We ran HSE06+D3(BJ) on a neutral Sn-on-Pd antisite in PdSnS4 (space group C2/m) (36-atom cell) and found that its calculated largest energy gap near the Fermi level is 1.250 eV and its calculated E_LUMO − E_HOMO is 1.250 eV. We ran SG4 on a freestanding sheet of SnBiSbTe4 and found that its electron affinity (EA) is 4.17 eV. We ran r2SCAN+SOC on orthorhombic Zr3CP (space group Cmcm) (remark: doubtful: it includes the strain energy of another functional's geometry) and found that its formation energy from the elements is -1.21 eV per atom. When rhombohedral Sr2AuAl (space group R3m) is calculated with GGA-PBEsol, the elastic tensor component C33 is 20.84 GPa, the elastic tensor component C44 is 5.87 GPa, the ν_H is 0.308, the longitudinal wave velocity of the polycrystalline aggregate is 2.734 km/s, the polycrystalline transverse sound velocity is 1.441 km/s and the Θ_D (elastic) is 147.6 K. When a Rh-for-Se substitution (Rh_Se) in β-gallium monoselenide (substituted fraction x = 1/16) is calculated with rMS-RPBEl (remark: doubtful: the moment doesn't fit the electron count, so bands are partly filled on this k-mesh), the net magnetic moment of the simulation cell (spin only) is 0.557 Bohr magnetons and the largest local spin magnetic moment μ_spin is 0.041 Bohr magnetons. When the (001) surface of SrMgGe (space group Pnma) (8.5 Å film) is calculated with GGA-PBEsol, the electron affinity (EA) is 2.26 eV. When Se substituting for Cl in MgInCl3 (space group Pm-3m) (1 in 24) is calculated with HSE (remark: doubtful: the cell's symmetry or starting geometry may have kept it from a lower structure), the calculated largest energy gap near the Fermi level is 3.392 eV and the calculated E_LUMO − E_HOMO is 0.000 eV. When the (110) surface of W2MoCo3 (space group Pmm2) (6.4 Å film) is calculated with PET-OMat-S (machine-learned potential), the γ_surf is 2.52 J m⁻². We ran HSE on triclinic ordered Sn0.5Ge0.5Se0.125S0.125Te0.75 (space group P-1) and found that its calculated electronic band gap is 0.42 eV. We ran rev-vdW-DF2 on a freestanding sheet of triclinic ordered SnS0.5Se1.5 (space group P-1) (1L nanosheet) and found that its calculated smallest direct gap is 0.808 eV. When the (101) surface of Sc5Si3 (space group I4/mcm) (11.9 Å film) is calculated with GGA-PBEsol, the N(E) within ~0.2 eV of E_F is 1.110 states/eV per atom. We ran r²SCAN on the (110) surface of CoCu3Al (space group I4mm) (5.6 Å film) and found that its magnetic moment per atom is 0.41 μB/atom. We ran r²SCAN on a neutral missing Zn atom (v_Zn) (site 2 of 4) in monoclinic Mg3IrZn8 (space group Cm) (36 atoms per supercell, pure elements as reference) and found that its formation energy E_f is 0.77 eV. When a freestanding sheet of monoclinic TiMo4S8Se2 (space group Cm) (2-layer-thick film) is calculated with HSE06+D3(BJ), the N(E) within ~0.2 eV of E_F is 0.219 states/eV per atom. We ran WC on tetragonal ordered Zr0.5Ti0.5Pd (space group P4/mmm) and found that its N(E) within ~0.4 eV of E_F is 1.073 states/eV per atom. When a neutral O interstitial in IrCo3Si2 (space group Pmc21) (24-atom cell) is calculated with SOGGA, the N(E) within ~0.4 eV of E_F is 0.858 states/eV per atom, the spin polarisation of the electronic states near the Fermi level is -23.28 %, the net magnetic moment of the simulation cell (spin only) is 6.878 Bohr magnetons and the largest local spin magnetic moment μ_spin is 0.950 Bohr magnetons. We ran LDA on cubic ordered Li2Te0.75S0.25 (space group Pm-3m) and found that its harmonic mean of the directional hole effective masses is 0.484 m0. We ran PBEsol+DMFT on Sn substituting for Mn in L12 MnNi3 (space group Pm-3m) (25% Sn) and found that its largest screened d-shell local moment in the paramagnetic phase is 3.464 Bohr magnetons and its largest instantaneous d-shell magnetic moment is 3.641 Bohr magnetons. We ran r2SCAN+D3(BJ) on the (100) surface plane of orthorhombic ordered Zr0.5Ti0.5Si2 (space group Pmma) (d_slab = 7.2 Å) and found that its N(E) within ~0.2 eV of E_F is 0.395 states/eV per atom. We ran PBEsol+D3(BJ) on an As-for-Te substitution (As_Te) in tetragonal KTlTe2 (space group I4/mcm) (substituted fraction x = 1/16) (remark: doubtful: it includes the strain energy of another functional's geometry) and found that its substitution energy is 1.48 eV. When the (010) surface plane of orthorhombic HfSnGe2O8 (space group Cmmm) (d_slab = 9.9 Å) is calculated with vdW-DF3-opt2, the ionisation energy is 7.26 eV. Experiment gives MgY2S4 (monoclinic) a band gap of 2.38 eV. We ran HSE on orthorhombic MgY2S4 (space group Cmc21) and found that its calculated largest energy gap near the Fermi level is 2.223 eV and its calculated E_LUMO − E_HOMO is 2.223 eV. When tetragonal ordered Zn0.8Cd0.2S0.8Se0.2 (space group I-4) is calculated with r²SCAN, the cell volume per atom is 21.2 Å³ per atom. When a Pt-for-Ni substitution (Pt_Ni) in hexagonal Ni2PTe2 (space group P63/mmc) (substituted fraction x = 1/12) is calculated with vdW-DF2, the N(E) within ~0.4 eV of E_F is 0.567 states/eV per atom. When a neutral missing N atom (v_N) (site 4 of 4) in tetragonal Y3Sc4InN8 (space group P-4m2) (32 atoms per supercell, pure elements as reference) is calculated with r²SCAN, the formation energy E_f is 3.13 eV. When tetragonal Ni9Ge2As (space group P4/mmm) is calculated with HSE (remark: doubtful: the average over energy may be far from the value at the Fermi level itself, and can even change the other way), the N(E) within ~0.4 eV of E_F is 0.323 states/eV per atom. We ran r2SCAN+rVV10 on a neutral missing Al atom (v_Al) in orthorhombic RbKAlF5 (space group Pmmm) (32-atom host supercell) and found that its net magnetic moment of the simulation cell (spin only) is 3 Bohr magnetons and its largest local spin magnetic moment μ_spin is 0.619 Bohr magnetons. When a neutral missing Si atom (v_Si) (next to 2 Ir, 5 Ni and 6 Si) in rhombohedral IrNi3Si4 (space group R3) (32 atoms per supercell, pure elements as reference) is calculated with r²SCAN, the formation energy E_f is -0.42 eV. When rhombohedral LaYSbBi (space group R3m) is calculated with r²SCAN, the formation energy from the elements is -1.35 eV per atom. We ran GGA-PBEsol on the (110) surface plane of tetragonal TaCu2Zn3 (space group P4/mmm) (d_slab = 6.0 Å) and found that its work function is 4.54 eV. We ran r²SCAN on a neutral V vacancy (site 2 of 3) in V6WMo (space group P4/mmm) (32-atom cell) and found that its avg. 1NN radial relaxation around the defect (+ outward, − inward) is -0.046 Å and its maximum displacement of a host atom from its unrelaxed position is 0.047 Å. When the (001) surface of Pt2Ni (space group I4/mmm) (5.5 Å film) is calculated with rVV10, the N(E) within ~0.2 eV of E_F is 1.324 states/eV per atom, the spin polarisation of the electronic states near the Fermi level is -48.27 %, the largest local spin magnetic moment μ_spin is 0.950 Bohr magnetons and the orbital part of the moment on the most strongly magnetic element is 0.048 Bohr magnetons.